DFT results

SbTl3 (#221) / PBEsol / mean atomic volume 28.6 A^3/atom
Ca2Cu2ZnO2S2 (#139), biaxial ε∥ = +1.5%, (100) plane / r2SCAN / lattice parameter c 17.34 Å / crystal density 4.578 g/cm³ / average nearest-neighbour interatomic distance 2.264 Å / shortest O nearest-neighbour distance 1.940 Å / distance from oxygen to the furthest atom in its first coordination sphere 1.989 Å / relative change in the (100) interplanar spacing -0.989 %
LiCuSO4 (#82) / PBEsol / formation energy from the elements -1.44 eV/atom
TiNb5Ga2C2 (#38), using the Zr5TiGa2C2 cell parameters / r2SCAN / Debye temperature from elastic wave velocities 387.3 K
Mg7S3Te4 (#160) / r2SCAN / mean atomic volume 28.6 A^3/atom
Zn2VSe4 (I-4), +2.4% biaxial strain in the (001) plane / r2SCAN / electronic density of states near the Fermi level (within about 0.2 eV) 0.286 states/eV per atom / spin polarization near the Fermi level 100 % / maximum site-projected spin moment 1.260 μ_B / strain-induced change in total energy 4.513 meV per atom / average in-plane stress (σxx + σyy)/2 (tensile > 0) 1.276 GPa
Si4CSn3 (#25) / GFN1-xTB (tight binding) / mean atomic volume 21.4 A^3/atom
Sn2PtTe6 (#164) / rev-vdW-DF2 / formation energy from the elements -0.21 eV/atom
N (#71), pressure: 3 GPa / r2SCAN+D3(BJ) / energy at which optical absorption first reaches 10 per micrometre 7.909 eV / reflectance at 589 nm 4.605 % / index of refraction at 589 nm 1.546 / extinction coefficient at 589 nm 0.000 / index of refraction at 193 nm 1.759 / extinction coefficient at 193 nm 0.000 [experimental value: N2 (solid) at ambient pressure: refractive index = 1.22 (4 K)]
TaMoCo (#107) / HSE06 / calculated band gap 0.00 eV
Ga2Se2Te (I41md), +1.5% biaxial strain in the (001) plane / LDA / harmonic mean of the directional hole effective masses 0.369 m_e / strain-induced change in total energy 2.513 meV per atom / average in-plane stress (σxx + σyy)/2 (tensile > 0) 0.940 GPa
MoMnIrGe (#216) / r2SCAN (remark: doubtful) / incompressibility 214 GPa
MnVCo3Ni3 (Amm2) / PBEsol / net magnetization 0.71 μB/atom
Mg3RuPd2Si3 (#189) / r2SCAN / crystal density 5.736 g/cm³ / average nearest-neighbour interatomic distance 2.589 Å / a-axis length 7.102 Å / lattice parameter c 3.122 Å / mean bond length between the Si site and its 4 nearest neighbours 2.549 Å
CuNbO3 (#14), biaxial ε∥ = +2%, (001) plane / PBEsol / median optical transition energy 3.136 eV / strain-induced change in total energy 6.216 meV per atom / average in-plane stress (σxx + σyy)/2 (tensile > 0) 4.720 GPa
Cu2B2SSe3 (#5), C2 ordered phase, 42% dissimilar pairs / MACE-MPA-0+D3(BJ) (machine-learned potential) / G_VRH 36.40 GPa / Young's modulus (Voigt–Reuss–Hill average) 97.35 GPa / ω_max(Γ) of the simulation cell 556.9 cm-1 / energy difference ΔE with respect to the C2 arrangement having 50% dissimilar-atom pairs 6.922 meV per atom / Hill-averaged Poisson ratio 0.337 / isotropic aggregate VP 5.263 km/s